DFT results

NaBa2IO6 [Fm-3m] by r2SCAN meta-GGA -> net magnetic moment 0.00 μB/atom
SrRe2O8 [I4/m] by r²SCAN+rVV10 -> density 4.47 g/cm³, cohesive energy 5.87 eV/atom; vs experiment: SrRe2O8 (phase not stated): density = 4.95 g/cm³
HB3O5 [Pc] by GGA-PBE -> calculated least direct gap 7.59 eV
Mg2NiSn [P6_3/mmc] by GGA-PBE -> net magnetic moment 0.00 μB/atom
MnTcI6 [R3] by r²SCAN+U+rVV10 -> net magnetic moment 0.00 μB/atom
Cs3CuO3 [P-62m] by GGA-PBE -> density 4.60 g/cm³, energy above competing phases 37 meV/atom, cohesive energy 3.11 eV/atom
LaFeH3 [Pm-3m] by r2SCAN meta-GGA -> density 6.39 g/cm³, cohesive energy 3.49 eV/atom, states at Fermi level 0.048 per eV per atom
FeN3O3Cl [P6_3mc] by r²SCAN+rVV10 -> density 2.37 g/cm³, energy above competing phases 342 meV/atom, cohesive energy 3.96 eV/atom
marcasite FeS2 [Pnnm], without spin polarization by GGA-PBE -> bulk modulus 150 GPa; vs experiment: FeS2 (marcasite, Pnnm): bulk modulus = 146.5 GPa (298 K, DAC XRD compression)
Cs3NiSiO5 [P2_1] by r²SCAN+U -> formation energy -1.92 eV/atom
TlAuSe [P6_3/mmc] by r²SCAN+rVV10 -> density 10.36 g/cm³, cohesive energy 3.16 eV/atom, states at Fermi level 0.048 per eV per atom
Cs3FeO3 [C2/m] by r²SCAN+rVV10 -> volume 22.7 Å³/atom